We ran ωB97M-V/SMD//B3LYP-D4 on the aqueous oxidation of the Si-H bond of Si(OSiH3)2(SiH3)-H (a cluster model of silicon's native oxide) by peracetic acid (reactants plus 3 explicit H2O, etchant conc. 1 M, multistep oxidative route) (remark: this method missed its lab check) and found that its Gibbs free energy of association of the separated reactants into the reactant complex at 25 °C is 27.4 kJ/mol, its Gibbs activation energy ΔG‡ of TS1 measured from the separate reactants (2 H transfers with formation of the Si-O bond, 25 °C) is 67.7 kJ/mol, its free energy of the adduct intermediate relative to the isolated reactants at 25 °C is 62.9 kJ/mol, its G(TS2) − G(separated reactants) for H–O bond making, Si–H and O–O bond breaking and H transfer at 25 °C is 101.5 kJ/mol and its relative Gibbs energy of the post-reaction complex (25 °C, separated reactants as zero) is -437.6 kJ/mol.
When amorphous InGaZnO4 of low density (5.53 g/cm³) is calculated with r²SCAN (remark: a learned potential made the glass), the fraction of Zn atoms with coordination number 3 is 4 %, the fraction of Zn atoms with coordination number 4 is 79 %, the fraction of Zn atoms with coordination number 5 is 17 % and the fraction of Zn atoms with coordination number 6 is 1 %.
We ran transition-state theory on rev-vdW-DF2//r2SCAN+rVV10 on the reaction SnH4(g) → SnH3* + H* (dissociative adsorption) at the two atoms of one dimer (bare Ge and bare Ge) on otherwise H-passivated Si(001)-2×1 surface (2.36 nm² supercell) (remark: r2SCAN+rVV10 missed its lab check on barriers) and found that its log10 of the reaction rate per free site in s⁻¹ from the gas at 1 Torr and 400 °C is 3.6, its log10 of the reaction rate per free site in s⁻¹ from the gas at 1 Torr and 600 °C is 3.3, its log10 of the reaction rate per free site in s⁻¹ from the gas at 1 Torr and 800 °C is 3.3, its log10 of the reaction rate per free site in s⁻¹ from the gas at 1 Torr and 1000 °C is 3.2, its log10 of the rate constant in s⁻¹ from the adsorbed state at 400 °C is 10.8 and its log10 of the rate constant in s⁻¹ from the adsorbed state at 600 °C is 11.1.
When Rh/Rh(111), single adatom at an A-type step with alternating Rh and Ru edge atoms is calculated with transition-state theory on PBEsol (remark: the same calculation in r2SCAN+rVV10 missed its lab check on barriers; the added element's arrangement is assumed), the on-terrace surface-diffusion hopping rate per path at 25 °C is 3.9e+07 s⁻¹, the on-terrace surface-diffusion hopping rate per path at 100 °C is 3.6e+08 s⁻¹, the on-terrace surface-diffusion hopping rate per path at 250 °C is 4.7e+09 s⁻¹ and the on-terrace surface-diffusion hopping rate per path at 400 °C is 1.9e+10 s⁻¹.
We ran rev-vdW-DF2//r2SCAN+rVV10 on the etch reaction ZnF2(s) + 2 pyridine(g) → ZnF2(py)2(g) (py = pyridine) of bulk ZnF2 (P42/mnm) (remark: only r2SCAN+rVV10 has a lab check's verdict) and found that its energy of the overall reaction per atom removed is 0.30 eV.
When the band of the symmetric C-H stretch of CH3 bonded to Si (2 modes per cell) at the reacting site before the step O-H* + O-SiMe2(NMe2)* → (O)2SiMe2* + HNMe2 (earlier: SiMe2(NMe2)2 binds at O-H and loses NMe2 as HNMe2) on amorphous SiO2 surface model (OH coverage = 4.1 nm⁻²) (1.5 nm² surface cell) is calculated with rev-vdW-DF2 (remark: such values missed their lab check in r2SCAN+rVV10; one small patch, and a learned potential made the glass), the intensity-weighted mean harmonic frequency is 2940 cm⁻¹.
We ran harmonic transition-state theory on RPBE//rev-vdW-DF2 on the dissociation step *CCN → *CN + *C on the Si-terminated (111) facet of CoSi2 (remark: the surface itself rearranges) and found that its log10 of the reverse rate coefficient in s⁻¹ per surface site at 300 °C, for unit coverages of the reacting species is 8.9.
We ran RPBE//rev-vdW-DF2 on the reaction SiN(CH3)2* → N(CH3)2* + Si* on Si-terminated C54-TiSi2(111) (remark: the surface itself rearranges) and found that its ETS − EIS, with the adsorbed reactant as initial state is 0.40 eV.